Compound, Space group, Case, Functional, Remark, Result
diffusion of the interstitial C along the coincidence interface of C54 TiSi2(001) with Ta-terminated WC-type TaN(0001), -, "7:19 commensurate surface cells, twist angle 4.2°, in-plane strains of -1.2% and -1.8% in TaN, axes chosen so that a < b < c", PBEsol, the same calculation in r2SCAN missed its lab check; an idealized interface; not relaxed in its magnetic state, "migration barrier (along [110]) 1.84 eV; migration barrier (in the plane, perpendicular to [110]) 1.84 eV; migration barrier in the easiest direction minus the bulk's 0.90 eV; migration barrier in the easiest direction minus the bulk's, plus the segregation energy -1.30 eV"
the gas-phase ligand exchange Rh(acac)(cod) + AlCl3 → Rh(cod)Cl + Al(acac)Cl2, -, "acac: acetylacetonate, cod: 1,5-cyclooctadiene", ωB97X-D3(BJ), -, Rh-O distance (reacting bond in the first reactant) 2.05 Å; Rh-O Mayer bond order (reacting bond in the first reactant) 0.70; Hirshfeld charge on the Rh in the first reactant 0.34 e; Al-Cl distance (reacting bond in the second reactant) 2.07 Å; Al-Cl Mayer bond order (reacting bond in the second reactant) 1.27; Hirshfeld charge on the Al in the second reactant 0.54 e
HfO2, Pca21, "S on O's site, on the 4a site with 3 Hf + 1 O neighbours at a mean 2.21 Å", r2SCAN, -, "distance from the S atom to its nearest neighbour, O (charge +6) 1.56 Å; displacement of the S atom from the lattice site (charge +6) 1.45 Å"
"RuCp2 adsorbed on GaN(10-10), with one F on each top Ga and one H on each top N", -, "adsorbed as the whole molecule, 1.01 per square nanometre", r2SCAN+rVV10, "the gap nearly closes, so it's sensitive to the cell and method", net Bader charge on the adsorbate 0.06 e; vacuum level shift on adsorption -0.54 eV
ordered Hf0.5Zr0.5O2, Pc, "complex of hafnium-site yttrium and oxygen-site carbon, polar orthorhombic phase, Hf and Zr in alternate (001) planes, charge +1, at a 3-fold site of O, C1 symmetry, local vibrational mode: the only one", r2SCAN, "its lab check passed, but had no case like this", isotope shift of the harmonic wavenumber (¹³C in place of ¹²C at the defect's C) -29.1 cm-1
bixbyite In2O3, Ia-3, "N on O's site next to Ti on In's site, charge +1, spin 1/2, on the In site with 6 O at a mean 2.19 Å, about C1 symmetry, nucleus: In with 5 O at 2.09 to 2.20 Å and 1 N at 2.50 Å, 2.5 Å from the atom with the most spin", HSE06, this charge is never the stable one, quadrupole coupling eQVzz/h of ¹¹⁵In -105 MHz; field-gradient asymmetry η 0.63; net spin on the atom (in its Voronoi cell) 0.009 electrons; net s spin on the atom (in its PAW sphere) -0.007 electrons; net d spin on the atom (in its PAW sphere) 0.010 electrons
HCOOH* → HCOO* + H* on Mo(110) already carrying 1.8 × 10¹⁴ CH2CHCHCH2/cm², -, supercell area of 1.12 nm², optB88-vdW//rev-vdW-DF2, not checked against measurements; the layer has a lower arrangement that the search missed, reaction energy (each species adsorbed separately) -1.35 eV
dimerized Si(100) (2×1) precovered with one H per dimer atom and loaded with an additional 0.8 HF per nm², -, "recoil ejection of H from the surface, H atom 0.01 Å below the topmost atom, with 1 H-Si bond to the surface, 3.705 eV recoil along the outward surface normal, 1.18 nm² cell, 0 K, single trajectory", r2SCAN molecular dynamics, -, magnetic moment within the H's atomic spheres (at 2.13 fs) 0.00 μB; magnetic moment within the H's atomic spheres (at 4.93 fs) 0.00 μB; magnetic moment within the H's atomic spheres (at 9.13 fs) 0.32 μB; magnetic moment within the H's atomic spheres (at 15.16 fs) 0.36 μB
"O-doped GaSb (F-43m, 2.7×10²⁰ cm⁻³, 1.56% of Sb sites substituted)", -, "periodic array of neutral dopants, undoped r2SCAN+rVV10 lattice, site symmetry 3m, no SOC", LAK on r2SCAN geometries, "not checked against measurements; another form is close in energy, and other methods may prefer it", shift of the valence band edge on doping (aligned at the host's cores) -0.047 eV; spectral weight kept by the valence band edge 92 %; share of the valence band edge on O 0.4 %
amorphous oxide of Ga and Zn in the atomic ratio 1:1, -, "H atom (of a hydroxyl; nearest O at 0.984 and 1.81 Å; its O has Zn at 1.89 Å (which has 2 O), Zn at 1.97 Å (4 O)) at interstitial H (charge -1; as a hydroxyl; nearest metals Zn at 2.3 Å, Zn at 2.4 Å, Ga at 2.6 Å, Zn at 2.9 Å and Ga at 2.9 Å)", HSE06 on r2SCAN geometries, "such values missed their lab check, which had only other elements; a learned potential made the glass; metals trap two of the electrons; includes a lasting rearrangement of the glass", quadrupole coupling C_Q of ²H 0.239 MHz; field-gradient asymmetry η 0.03
bare Al(100) surface, -, "recoil ejection of Al from the surface, kick along the outward normal to Al, 12 Al-Al bonds to the surface, 2.03 Å below the highest atom, 1.27 nm² cell at 0 K, one trajectory at 12.36 eV recoil", r2SCAN molecular dynamics, -, kinetic energy of the Al along the normal (at 5.79 fs) 11.59 eV; kinetic energy of the Al along the normal (at 11.97 fs) 9.18 eV; kinetic energy of the Al along the normal (at 17.89 fs) 6.59 eV; kinetic energy of the Al along the normal (at 26.33 fs) 5.08 eV; kinetic energy of the Al along the normal (at 35.3 fs) 5.13 eV; kinetic energy of the Al along the normal (at 42.75 fs) 5.01 eV
reaction Cu(P(CH3)3)(acac)* → Cu(CH3C(O)CHC(CH2)O)(P(CH3)3)* + H* on Al-terminated θ-CuAl2(001) precovered with 5.5 CH3 per nm², -, "1.83 nm² cell, acac: acetylacetonate", harmonic transition-state theory on rev-vdW-DF2, "this method missed its lab check on clean surfaces' barriers; the surface itself rearranges; the layer rearranges into a higher form than its reference, and a lower one may exist; it may split as it lands; may be too fast, as any rise to the separated fragments isn't counted", log10 of the forward rate constant in s⁻¹ (200 °C) -1.0; log10 of the forward rate constant in s⁻¹ (300 °C) 1.5; log10 of the forward rate constant in s⁻¹ (400 °C) 3.3
CuAu-I ordered In0.5Ga0.5As, P-4m2, "gallium-site platinum, chemically ordered alloy, most stable configuration at every charge state", HSE06, not checked against measurements, "change in formation energy at a hydrostatic volume change of -1.5% (charge -1, Fermi level at the valence band top) -22 meV; change in formation energy at a hydrostatic volume change of +1.5% (charge -1, Fermi level at the valence band top) 21 meV; change in formation energy at -2% biaxial strain in the (001) plane (charge -1, Fermi level at the valence band top) 173 meV; change in formation energy at +2% biaxial strain in the (001) plane (charge -1, Fermi level at the valence band top) -192 meV; change in formation energy at -1% strain under uniaxial stress along [100] of the tetragonal cell in the most favourable orientation (charge -1, Fermi level at the valence band top) 3 meV; change in formation energy at +1% strain under uniaxial stress along [100] of the tetragonal cell in the most favourable orientation (charge -1, Fermi level at the valence band top) -75 meV"
"monoclinic ZrO2(-111) with a hydroxylated surface: terminal OH 2.3 nm⁻², bridging OH 2.3 nm⁻², H2O 2.3 nm⁻²", -, "reaction O-H* + SiH2(NEt2)2 → O-SiH2(NEt2)* + HNEt2 (first ligand exchange), 1.33 nm² supercell", r2SCAN+rVV10, this method missed its lab check on barriers; a higher saddle may lie on the way; the saddle covers only part of the step, "activation barrier (from an intermediate) 0.27 eV; transition-state energy (relative to the separated reactants) -1.24 eV; reverse barrier (from the adsorbed products) 0.18 eV; overall barrier (largest rise from any state to a later one, desorption included) 0.65 eV"
amorphous oxide of In and Zn in the atomic ratio 1:2, -, "O atom (of a hydroxyl; neighbours Zn at 1.99 Å (which has 4 O), Zn at 2.14 Å (5 O), In at 2.39 Å (6 O); H at 0.975 Å; 0.97 Å from the defect) at interstitial H (charge -1; as a hydroxyl; nearest metals Zn at 2.4 Å, In at 2.5 Å, Zn at 2.6 Å, In at 2.7 Å and Zn at 2.7 Å)", LAK ΔSCF on r2SCAN geometries, "a learned potential made the glass; it may ionize in a larger cell; metals trap two of the electrons, and in HSE06 such forms are almost never as stable as charge +1; without the cell's charged background, about 0.2 eV higher per unit of positive charge", core-level O 1s binding-energy shift (relative to its element's mean in the defect-free film) 1.55 eV
cleavage of AlFI3* into AlFI2* + I* on a D0₂₃ ZrAl3(110) slab terminated by Al, -, -, r2SCAN+rVV10//rev-vdW-DF2, this method puts whole depositions too far uphill, reaction energy (each species adsorbed separately) -1.27 eV